DFT results

Au1 La1, (001)-oriented film, ~9 Å thick, outermost Au replaced by Cu by HSE06 (remark: doubtful: this k-mesh is coarse for a metal) -> work function Φ 2.68 eV
Pt1 Ru2 Sc3, (101)-oriented film, parent-cubic {310} orientation, thickness of about 12 Å, with replacement of the outermost ruthenium by rhodium by r2SCAN -> work function Φ 3.27 eV
NbWGe2Si2 (space group C2/m), (100) surface, 16.3 Å film by r2SCAN -> work function Φ 4.31 eV
Ag1 In1 Sn1 (11-20) (space group R3m), 6.7 Å thin film by HSE06 (remark: doubtful) -> work function Φ 4.07 eV
Au1 Mg1 Sb1, (110)-oriented film, film thickness ~11 Å, plane indexed on the ordered lattice by r2SCAN -> work function Φ 4.20 eV
Nb5 Ta4 Ti1 (110) (space group P4/mmm), 9.3 Å thin film by rev-vdW-DF2 -> work function Φ 4.90 eV
La2Au (space group Pnma), (001) surface, 18.8 Å film by PBEsol -> work function Φ 2.65 eV
S2 Se2 V1 Zr1 (space group P2/m), nanosheet, 1 monolayer by rev-vdW-DF2 -> work function Φ 5.73 eV
Zr2Ti2C3 (space group C2/m), (010) surface, 4.8 Å film by PBEsol -> work function Φ 3.29 eV
Hf1 N2 Zr1 (11-20) (space group P-6m2), 7.9 Å thin film by PBEsol -> work function Φ 3.89 eV
Rh1 Y1 Zn1, (10-10)-oriented film, ≈12-Å-thick layer with the outermost Rh substituted by Co, indices in the ordered crystal's lattice basis by optB88-vdW -> work function Φ 3.28 eV
Ag1 Cu1 Sr1, (11-20)-oriented film, with a thickness of about 11 Å by v2-sregTM -> work function Φ 3.23 eV
Ba8 Pd2 Pt3 (110) (space group C2/m), 7.6 Å thin film by BEEF-vdW (remark: doubtful: the differences between the cells may be largely numerical noise or rounding) -> work function Φ 2.54 eV
HfTi2Se6 (space group P-31m), sheet, 1 layer by vdW-DF3-opt1 (remark: doubtful) -> work function Φ 5.45 eV
Ca6 O1 Sn2 (111) (space group Fm-3m), 11.2 Å thin film by r2SCAN -> work function Φ 3.34 eV
TaMn2B4 (space group Immm), (010) surface, 6.2 Å film by PBEsol -> work function Φ 5.00 eV
Au1 Pd1 (100) (space group Pmma), 11.7 Å thin film by MS1 -> work function Φ 5.27 eV
HfTiN2 (space group P-3m1), (10-10) surface, 6.2 Å film by r2SCAN -> work function Φ 4.02 eV
Ga1 Ru2 Sc4 Zn1 (11-20) (space group R-3m), 4.6 Å thin film by r2SCAN -> work function Φ 3.25 eV
Mo1 Sb1 Ti2 (110) (space group P4/mmm), 4.8 Å thin film by PBEsol -> work function Φ 4.41 eV
Ag2 Au3 In1 (100) (space group Pmmn), 4.8 Å thin film by PBEsol (remark: doubtful) -> work function Φ 4.73 eV
Pd5 Sn1 Te2, point defect Pd(Sn)^0 in a sheet, 32-atom simulation cell by r2SCAN+D3(BJ) -> work function Φ 4.56 eV
In3 Pt1 Sn2 Y3, (10-10)-oriented film, ≈13-Å-thick layer with the outermost Sn substituted by Si, indices in the ordered crystal's lattice basis by HSE12s+SOC -> work function Φ 3.33 eV
Ta1 W3 (010) (space group Immm), 4.5 Å thin film by r2SCAN -> work function Φ 4.65 eV
Ca2 Mg5 Y1 (100) (space group I4/mmm), 5.3 Å thin film by LDA -> work function Φ 3.32 eV
Al5 Ni2 Ti1, (100)-oriented film, ≈8-Å-thick layer with the outermost Al substituted by Ru, indices in the ordered crystal's lattice basis by HSE06 -> work function Φ 4.55 eV
Ge2 Ni2 Tb1 (100) (space group I4/mmm), 4.0 Å thin film by HSE06 -> work function Φ 4.24 eV
Pd3 Se2 (100) (space group Cmcm), 5.4 Å thin film by HSE06 -> work function Φ 4.99 eV
LiMoOsAl (space group F-43m), (110) surface, 6.4 Å film by HSEsol -> work function Φ 4.13 eV
Co6 Ge6 Li1 (10-11) (space group P6/mmm), 11.2 Å thin film by SOGGA -> work function Φ 4.86 eV
Ti5V7 (space group P-3m1), (10-10) surface, 4.3 Å film by HSE12s -> work function Φ 4.07 eV
Ge2 Nb3 (100) (space group P4/mbm), 3.4 Å thin film by HSE03 -> work function Φ 4.28 eV